DFT results

[LDA] In₄AlP₄As (Imm2, orthorhombic): polycrystalline P-wave velocity = 5.028 km s⁻¹, polycrystalline transverse sound velocity = 2.732 km s⁻¹, elastic-constant Debye temperature TD = 313.2 K
[GW (G₀W₀@PBE)] β-tin selenide, +2% equibiaxial strain in (010): calculated Eg = 0.7 eV [lab value: unstrained SnSe (Pnma): band gap = 0.9 eV (approximate)]